Calculated properties

r2SCAN meta-GGA run on Ti-W compound TiW3 (Fm-3m, #225), dilute solid solution of vanadium (remark: it replaces Ti) finished: E_sol at the solubility limit = -0.11 eV, solute misfit volume = -2.4 Å³ per solute atom
r2SCAN meta-GGA run on orthorhombic dicobalt silicide, dilute solid solution of sulfur (remark: it replaces Si) finished: E_sol at the solubility limit = 1.31 eV, solute misfit volume = 0.5 Å³ per solute atom
r2SCAN meta-GGA run on gamma′-Cu3Al, dilute solid solution of tungsten (remark: it replaces Cu) finished: E_sol at the solubility limit = 1.81 eV, solute misfit volume = 6.8 Å³ per solute atom
r2SCAN meta-GGA run on MnP-type palladium monosilicide, dilute solid solution of rhodium (remark: it replaces Pd) finished: E_sol at the solubility limit = -0.07 eV, solute misfit volume = -2.5 Å³ per solute atom
r2SCAN meta-GGA run on hexagonal tungsten mononitride (P-6m2, #187), dilute vanadium at the W position finished: E_sol at the solubility limit = -1.12 eV, solute misfit volume = -3.1 Å³ per solute atom
r2SCAN meta-GGA run on antiperovskite Sc3SnC, dilute solid solution of indium (remark: it replaces Sn) finished: E_sol at the solubility limit = -0.15 eV, solute misfit volume = 1.0 Å³ per solute atom, maximum binding energy between the solute and a neighbouring vacancy = -0.16 eV
r2SCAN meta-GGA run on L12 Ni3Pt (Pm-3m), dilute Ru solute (remark: it replaces Pt) finished: E_sol at the solubility limit = 0.43 eV, solute misfit volume = -0.3 Å³ per solute atom, magnetic moment m of the solute = 1.6 Bohr magnetons
r2SCAN meta-GGA run on barium zirconium ruthenium oxide Ba2ZrRuO6 (Fm-3m, #225), dilute solid solution of sulfur (remark: it replaces Zr) finished: E_sol at the solubility limit = 3.52 eV, solute misfit volume = 7.6 Å³ per solute atom
r2SCAN meta-GGA run on calcium rhodium boride Ca3Rh8B6 (Fmmm, #69), dilute O at the B position finished: E_sol at the solubility limit = 2.71 eV, solute misfit volume = 4.1 Å³ per solute atom
r2SCAN meta-GGA run on cobalt iron selenide CoFe2Se4 (C2/m, #12), dilute solid solution of palladium (remark: it replaces Co) finished: E_sol at the solubility limit = 0.12 eV, solute misfit volume = 5.5 Å³ per solute atom, magnetic moment m of the solute = 0.1 Bohr magnetons
r2SCAN meta-GGA run on zirconium zinc nitride Zr3Zn3N (Fd-3m, #227), dilute solid solution of iron (remark: it replaces Zn) finished: E_sol at the solubility limit = 0.42 eV, solute misfit volume = -0.6 Å³ per solute atom, magnetic moment m of the solute = 2.8 Bohr magnetons
r2SCAN meta-GGA run on rock-salt VN (Fm-3m), dilute O solute on N's site finished: E_sol at the solubility limit = 1.17 eV, solute misfit volume = 1.7 Å³ per solute atom